## BiIn2Se5 (bismuth indium selenide) (No. 12), ISPIN = 1
r2SCAN+rVV10 results
computed minimum direct band gap: 0.86 eV

## Co3Ga (P4/mmm), (101) surface
r2SCAN results
γ_surf: 2.11 J m-2

## CaAlO2 (calcium aluminum oxide) (No. 88)
r2SCAN results
density: 2.29 g/cm³
ΔE vs. competing phases: 275 meV per atom
cohesion energy: 5.59 eV atom⁻¹

## Rb2HfTeO6 (No. 225)
r2SCAN+rVV10 results
net magnetization: 0.00 μB per atom

## monazite-type calcium selenate
the RPA on formation and cohesion (on r2SCAN's orbitals) results
compound formation energy from RPA total energies: -1.88 eV atom⁻¹
E_coh (RPA): 4.18 eV atom⁻¹
expt.: CaSeO4 (phase not stated): formation enthalpy = -1120 kJ/mol

## BaMgSbF (No. 129)
r2SCAN results
density: 4.81 g/cm³
ΔE vs. competing phases: -29 meV per atom
cohesion energy: 4.00 eV atom⁻¹

## Mn2Rh2H (manganese rhodium hydride) (No. 64), (110) slab
r2SCAN results
electron work function: 4.17 eV

## Mn2ZnGa intermetallic (No. 139)
r2SCAN results
ΔEf: -0.16 eV atom⁻¹